With B2GP-PLYP-D3(BJ)//ωB97X-D3(BJ), we obtain for the gas-phase dissociative ionization e⁻ + Cu(CO)3 → Cu(CO)2 + CO⁺ + 2 e⁻ (remark: not checked against measurements) a thermodynamic threshold (T = 0 K) of 15.08 eV.

Calculations on oxygen vacancy occupied by one hydrogen atom in amorphous InGaZnO$_{4}$ (quench rate 270 K/ps) (charge +1, with H bonded to Ga at 1.62 Å, Zn at 1.84 Å, and 2.54 Å from the nearest O) with DFT-r2SCAN (remark: a learned potential made the glass; this method's wavenumbers just missed their lab check) yield a highest H vibrational frequency in the harmonic approximation of 1698 1/cm and a Bader charge of the hydrogen atom of -0.43 e.

With LAK + defect scattering theory, we obtain for off-center Si on Zr's site in ZrSi in Cmcm (remark: not checked against measurements) a direction-averaged residual resistivity per atomic percent in the dilute limit of 35.0 μΩ cm per at.%.

Calculations on the gas-phase reaction CH3CH(CH3)CHC(CH3)CH3 → Hdmpd + H2 (Hdmpd: 2,4-dimethyl-1,3-pentadiene) with RPBE//PBE0-D3(BJ) (remark: not checked against measurements) yield a molar reaction enthalpy at 298 K of 94.2 kJ/mol.

Calculations on the reaction [C2H3O2]* + MoCl5 → Cl* + [C2H3O2]MoCl4* at a full inhibitor layer of acetic acid (bound by AcOH + OH* → C2H3O2* + H2O; 4.5 per nm²) on hydroxylated monoclinic ZrO$_{2}$($\bar{1}$11) with 4.5 bridging OH nm⁻² (1.33 nm² cell) with optB88-vdW//r2SCAN+rVV10 (remark: not checked against measurements; an unconfirmed saddle; other bonds change too) yield a saddle-point energy relative to the isolated reactants of -0.13 eV and an activation barrier relative to the adsorbed state of 0.73 eV.

Calculations on an O vacancy (charge +1; the missing O was bonded to 1 In, 1 Ga and 1 Zn; nearest metals In at 2.1 Å, Zn at 2.2 Å, Ga at 2.5 Å, Zn at 3.4 Å and Zn at 3.5 Å) in amorphous In-Ga-Zn oxide (In:Ga:Zn = 2:1:2) with LAK on r2SCAN geometries (remark: not checked against measurements; a learned potential made the glass; it may ionize in a larger cell; this form is never the stable one in HSE06) yield a standard deviation of the complete electron paramagnetic resonance line shape from hyperfine coupling to indium, gallium and hydrogen nuclei of 302.6 mT, a standard deviation of the full EPR spectrum due to In, Ga and H hyperfine splittings excluding the largest-contributing nucleus of 18.0 mT and a participation ratio P of the spin distribution (~160-atom cell, whole cell = 1) of 0.052.

With RPA@PBEsol on r2SCAN+rVV10 geometries, we obtain for a parallel bilayer of PtS2 on H-MoTe2 in AbA CaB stacking (sites lettered from the bottom, anions in capitals, strained to a common lattice) (remark: not checked against measurements; sensitive to the layer spacing, which this method didn't relax) an E − E(AbA BcA) of 16.55 meV per unit cell.

With B2GP-PLYP-D3(BJ)//ωB97X-D3(BJ), we obtain for gaseous TiCp2Me (name: bis(cyclopentadienyl)(methyl)titanium) (remark: not checked against measurements) a vertical IP of 5.99 eV, an adiabatic ionization potential of 5.96 eV, an EA_vert of -0.01 eV, an adiabatic electron affinity of 0.20 eV and an anion vertical detachment energy of 0.22 eV.

With DFT-HSE06, we obtain for an O–O defect pair (O$_{i}$–O$_{i}$) in quartz (SiO$_{2}$) in P3$_{2}$21, trigonal (charge -1, spin 1/2, about C1 symmetry, nucleus: Si with 4 O at 1.59 to 1.63 Å, 3.21 Å from the atom with the most spin) a local spin population from Voronoi analysis of 0.000 electrons.

Calculations on one NO molecule in a-SiCN:H (39 at.% H, Si$_{36}$N$_{22}$C$_{28}$H$_{54}$) (at one cell's lowest site, centred 2.24 Å from the nearest atom of the undisturbed glass, closest contact N to H 2.24 Å, at rest) with r2SCAN+rVV10 (remark: the glass is a bond-switching model; the search can miss sites where the gas takes an electron or reacts) yield a highest harmonic frequency from the guest-only partial Hessian of 1910 1/cm, a harmonic vibrational frequency of the guest's 2nd highest mode with the glass atoms frozen of 200 1/cm, a 3rd highest harmonic normal-mode frequency of the gas species with the glass network fixed of 120 1/cm, a 4th highest harmonic vibrational wavenumber of the guest in the rigid glass of 100 1/cm, a 5th highest harmonic vibrational wavenumber of the guest in the rigid glass of 70 1/cm and a 6th highest harmonic vibrational wavenumber of the guest in the rigid glass of 60 1/cm.

Calculations on an ordered monolayer of the phosphonic acid C6H7O3P (R-PO(OH)2 → RPO3* + H2, R = phenyl) on clean TiN(100) surface (4.48 molecules per nm², 2 per cell) with rev-vdW-DF2 (remark: this kind of calculation missed its lab check; such changes were mostly too negative) yield a Φ$_{coated}$ − Φ$_{uncoated}$ of 0.46 eV.

With DFT-r2SCAN, we obtain for a Zn atom (bonded to 4 O; 2.99 Å from the defect) at interstitial H (charge -1; as a hydroxyl; nearest metals Zn at 2.3 Å, Zn at 2.5 Å, Zn at 2.6 Å, In at 2.7 Å and Zn at 3.0 Å) in amorphous InZnO_x (In/Zn = 1/3) (remark: not checked against measurements; a learned potential made the glass; it may ionize in a larger cell; metals trap two of the electrons, and in HSE06 such forms are almost never as stable as charge +1; without the cell's charged background, about 0.2 eV higher per unit of positive charge; with the core hole its sign may differ) an initial-state ΔBE(Zn 1s) vs. the Zn mean in the defect-free film of -0.05 eV and a defect-induced initial-state shift in the Zn 1s binding energy of the same atom of -0.02 eV.